Computed values

trigonal Te [P3121], interstitial H; HSE06; closest hydrogen–tellurium distance, charge state +1: 1.68 Å; closest hydrogen–tellurium distance, charge state 0: 1.89 Å; closest hydrogen–tellurium distance, charge state -1: 1.89 Å